IGZO (space group P2/m, #10), O(i)-Ga(Zn), Ga and Zn ordered in rows, charge 0, spin 1/2, about C1 symmetry, nucleus: Zn with 6 O at 2.00 to 2.29 Å, 2.29 Å from the atom with the most spin
functional: DD-PBE0 on HSE06 geometries
remark: this charge is never the stable one
⁶⁷Zn electric quadrupole coupling e²qQ/h: -8.55 MHz
Voronoi spin population of the atom: 0.014 electrons

wurtzite ZnO (space group P63mc), Li on Zn's site next to a vacancy of Zn, charge -2, spin 1/2, about C1 symmetry, nucleus: Zn with 4 O at 1.93 to 1.99 Å, 3.48 Å from the atom with the most spin
functional: r2SCAN on HSE06 geometries
⁶⁷Zn electric quadrupole coupling e²qQ/h: -8.99 MHz
Voronoi spin population of the atom: -0.001 electrons